Mg4AuSn (space group R-3m), Zn substituting for Mg (10-fold site), 1 in 16 by r2SCAN+rVV10 → density of states within about 0.4 eV of the Fermi level 0.354 states/eV per atom
Hf4 N7 Ti1 V2 (space group R3m), Zr atom occupying a Hf lattice site (Zr<sub>Hf</sub>) (site 4 of 4), Zr doping level: 8.33% by DFT-PBEsol (remark: doubtful: the cells may be in different spin or electronic states, so their differences needn't come from the stated change) → net spin moment of the cell 0.361 μB
Ge3 Hf3 N8 (space group C2), Al atom occupying a Ge lattice site (AlGe) (site 1 of 2), on 1 of 6 sublattice sites by DFT-r2SCAN → lattice constant a 9.655 Å, lattice constant b 7.466 Å, lattice constant c 6.682 Å, mean distance from the doped site to its 4 nearest neighbours 1.955 Å, change in volume per atom 0.193 %
IrPt8 (space group I4/mmm), (100) surface, 8.3 Å film by DFT-PBEsol → density of states within about 0.2 eV of the Fermi level 1.939 states/eV per atom
Bi3 Mg4 Rb1 (space group P4/mmm) by DFT-r2SCAN → calculated widest gap near the Fermi level 0.871 eV, calculated gap between filled and empty levels 0.871 eV
Sn1 Sr2, thin film exposing the (001) face, roughly 10 angstroms thick by HISS → calculated smallest direct gap 0.475 eV
KReO<sub>4</sub> (potassium perrhenate) (space group C2/c) by TASK → calculated widest gap near the Fermi level 4.856 eV, calculated gap between filled and empty levels 4.856 eV
Hf1 Sb1 Ti2, thin film exposing the (001) face, film thickness ~8 Å, plane indexed on the ordered lattice, Nb replacing the outermost Ti atoms by DFT-HSE06 → work function 4.23 eV
Co1 Ru3 Si5 W1 (space group P4mm), (110) surface plane, d<sub>slab</sub> = 4.1 Å by r2SCAN+rVV10 → surface energy 1.82 J/m2
Au2 Ga2 Sn1 Sr1 (space group P-3m1) by PET-OMat-S (machine-learned potential) → shear modulus (Hill average) 14.80 GPa, Young's modulus (Hill average) 40.45 GPa, elastic constant C11 92.66 GPa, elastic constant C12 59.44 GPa, elastic constant C13 38.12 GPa, elastic constant C33 47.09 GPa
Ag3 Cu1, thin film exposing the (0001) face, roughly 9 Å in thickness, outermost Ag sites occupied by Au by WC → density of states within about 0.2 eV of the Fermi level 0.234 states/eV per atom
Be3 Hg1 Mg1 Te6 Zn1 (space group Cm) by DFT-r2SCAN → formation energy -0.46 eV/atom